DFT results

[PBE] hcp Ho in P63/mmc (remark: 4f moments left out): spin moment at the Ho site = 0.00 μB; vs experimental value: ordered moment 9.5 μB (hexagonal, for Ho, neutron diffraction)